clean Si(111) 2×2, adatom/rest-atom reconstructed, surface Si atom (bonded to 2 Si, and to O of the adsorbate; 0.3 Å above the adsorbate-free surface's top heavy atom) beside reacted MoO2Cl2 (split into ClMoO2 (on Si) and Cl (on Si)), adsorbed at a surface density of 0.65 × 10¹⁴ per cm² | r2SCAN on r2SCAN+rVV10 geometries (remark: the real surface's full reconstruction is left out; other products may be lower) | Q_Bader of Si (ground state): 0.86 e